First-principles data

Calculations on orthorhombic InPt2Sn (No. 59) with r²SCAN yield a formation energy from the elements of -0.6 eV per atom.
Calculations on orthorhombic AgAuCaGa2 (No. 44) with r²SCAN yield a formation energy from the elements of -0.5 eV per atom.
With r²SCAN, we obtain for tetragonal AuBaMg (No. 129) a formation energy from the elements of -0.6 eV per atom.
Calculations on CaCu2In4 (Pnma) with r²SCAN yield a formation energy from the elements of -0.3 eV per atom.